First-principles data

1. trigonal NaLi2AcP2 (space group P-3m1, #164), neutral hydrogen at an interstitial site, 54-atom cell: r2SCAN (remark: doubtful: the moment doesn't fit the electron count, so bands are partly filled on this k-mesh) total spin magnetic moment of the cell 0.750 Bohr magnetons, maximum site-projected spin moment 0.186 Bohr magnetons
2. orthorhombic Sr2Cu3O5 (space group Cmmm, #65), cobalt dopant on a copper site (site 1 of 2), 1 in 12: HSE06 (remark: doubtful: the run may have ended in a false, metastable or unconverged electronic or spin state) total spin magnetic moment of the cell 8 Bohr magnetons
3. monoclinic Ag2MnF6 (space group C2/m, #12), oxygen dopant on a fluorine site (site 2 of 2), 8.33% O: PBEsol+U total spin magnetic moment of the cell 5 Bohr magnetons, maximum site-projected spin moment 3.015 Bohr magnetons
4. stannite-type Cu2HgGeS4, palladium dopant on a mercury site, 1 in 4: BEEF-vdW (remark: doubtful) total spin magnetic moment of the cell 0.005 Bohr magnetons, maximum site-projected spin moment 0.001 Bohr magnetons
5. MgPt2Ni (space group P4/mmm), neutral Ni vacancy, 32-atom cell: HSE06 (remark: doubtful) total spin magnetic moment of the cell 11.49 Bohr magnetons
6. KCl (potassium chloride), oxygen dopant on a chlorine site, 12.5% O: HSE06 total spin magnetic moment of the cell 1 Bohr magnetons, maximum site-projected spin moment 0.968 Bohr magnetons
7. tetragonal CdIn2O4 (cadmium indate) (space group I41/amd, #141), chromium dopant on a cadmium site, 1 in 4: BEEF-vdW (remark: doubtful: the moment doesn't fit the electron count, so bands are partly filled on this k-mesh) total spin magnetic moment of the cell 3.778 Bohr magnetons, maximum site-projected spin moment 3.407 Bohr magnetons
8. wurtzite magnesium telluride, molybdenum dopant on a magnesium site, 1 in 24: mTASK total spin magnetic moment of the cell 4.006 Bohr magnetons, maximum site-projected spin moment 3.357 Bohr magnetons